Computed values

At the r²SCAN level, ScCoRuSi2 (space group I-4m2) shows an atomic volume of 14.6 Å³ per atom.